Calculated properties

Compound	Symmetry	Case	Method	Remark	Result
(101) tetragonal BaIrZnGa₂ surface	P4/mmm	terminated by a half-occupied layer of ZnGa, with BaIrGa beneath	r²SCAN	-	E_vac − EF 3.54 eV
rutile SnO₂	P4₂/mnm	N_O-Nb_Sn complex	r²SCAN	-	metastable E(5+/4+) - E_VBM -0.53 eV; metastable E(4+/3+) - E_VBM -0.45 eV; metastable E(3+/2+) - E_VBM -0.07 eV; metastable E(2+/+) - E_VBM -0.58 eV
Sr6ZrO8	Fm-3m	Sr on Zr's site	r²SCAN with HSE06 band edges	further charges may be stable	emission bandwidth at 300 K for electron capture by a center of charge -1 0.52 eV
Ba3Sn2O7	I4/mmm	(112) surface, ending in Ba (out of BaO) over O (out of BaO) and 2 O	r²SCAN	-	perpendicular relaxation of the outermost barium atoms away from the slab's central plane -0.23 Å
BaHI3O9	P21/c	H vacancy	r²SCAN with HSE06 band edges	further charges may be stable	zero-phonon line energy E_ZPL for capture of an electron by the defect with charge 0 3.31 eV; E_rel (e⁻ capture at q = 0) 1.41 eV; ⟨ħω⟩ (e⁻ capture, initial q = 0) 49 meV; Huang–Rhys factor (lower bound) for electron capture in the 0 charge state 28.5; classical electron capture barrier ΔEb (initial charge 0) 0.64 eV; photoluminescence peak energy for radiative recombination of a conduction-band electron with the defect in charge state 0 1.90 eV
(010) triclinic C₁₆H₂₀CoN₁₄S₂ surface	P1̄	terminated by H (out of 3 H), with 2 H (out of H₂N₂), C (out of CH), C, H (out of CH), 2 N (out of H₂N₂), 2 H (out of 3 H) and CHN beneath	r²SCAN+rVV10	-	direction-averaged surface stress (tensile positive) 0.1 N/m
(001) monoclinic K₃HSe₂O₈ surface	C2/c	terminated by a half-occupied layer of K, with K and 2 O beneath, from the bulk band edges	r²SCAN	-	EA 1.57 eV
rhombohedral K₂Zr(BO₃)₂	R3̄m	K_Zr defect, growth conditions most conducive to defect formation	r²SCAN with HSE06 band edges	further charges may be stable	defect formation energy of the -2 charge state for EF at the valence band edge 7.31 eV; defect formation energy of the -3 charge state for EF at the valence band edge 9.64 eV